CuCd8Sb15 (P1) was studied in r²SCAN+rVV10, where its formation energy per atom equals 0.04 eV/atom.

Within DFT (r2SCAN), Cu₅K₂Te₅ (Cmcm) is found to have a formation energy per atom of -0.44 eV/atom.

Experimentally, InAs (F-43m) has a formation enthalpy of -57.74 kJ/mol, or -0.2992 eV/atom (298 K). Within r²SCAN+rVV10, indium arsenide is found to have a formation energy per atom of -0.36 eV/atom.

Mg₂₃Te₃₂WZn₈ (P4̄2m) was studied in r²SCAN+rVV10, where its formation energy per atom equals -0.80 eV/atom.